Computed values

## reaction MoCp2Cl* → MoCp2* + Cl* on Mo(110)
rev-vdW-DF2 results
remark: the barrier may be far too high, as the path may not begin at the reactant's lowest pose
Mo-Cl separation at the saddle point for the dissociating bond: 3.03 angstrom
transition-state imaginary-mode wavenumber with immobile slab atoms, sign dropped: 146 cm⁻¹
net Bader charge on the adsorbate in the activated complex: -1.39 e
ΔZPE‡ (forward): 0.08 eV

## the reaction MoCl5* → MoCl4* + Cl* on Si-terminated tetragonal MoSi2(112) precovered with 7.3 H per nm², 1.24 nm² cell
rev-vdW-DF2 results
remark: the surface itself rearranges; the layer rearranges into a higher form than its reference, and a lower one may exist
Mo-Cl separation at the saddle point for the dissociating bond: 3.06 angstrom
transition-state imaginary-mode wavenumber with immobile slab atoms, sign dropped: 57 cm⁻¹
net Bader charge on the adsorbate in the activated complex: -1.67 e
ΔZPE‡ (forward): -0.01 eV